First-principles data

crystal	case	method	remark	result
monoclinic ZrO₂	(Y_Zr–Hf_Zr) defect complex, charge -1, atom: O with 2 Zr at 2.14 to 2.22 Å, 1 Hf at 2.18 Å and 1 Y at 2.25 Å, 2.2 Å from the defect	r²SCAN ΔSCF	such values missed their lab check	O 1s core-level shift relative to the same site in the perfect crystal -0.27 eV; O 1s core-level binding energy shift relative to the average over O sites in the perfect crystal -0.04 eV; initial-state term of ΔE_B(O 1s) (defective minus perfect crystal, same site) -0.37 eV; final-state contribution to the O 1s core-level shift relative to the same site in the perfect crystal 0.10 eV
decomposition of SiH₃CH₃* to SiH₂CH₃* + H* over silicon-terminated NbSi₂(101̄2) with preadsorbed bromine (6.5 atoms/nm²)	1.53 nm² cell	harmonic transition-state theory on rev-vdW-DF2	this method missed its lab check on clean surfaces' barriers; the surface itself rearranges; an adsorbed state may be short-lived	log10 of the forward rate constant in s⁻¹ at 200 °C 5.1; log10 of the forward rate constant in s⁻¹ at 300 °C 6.1; log10 of the forward rate constant in s⁻¹ at 400 °C 6.8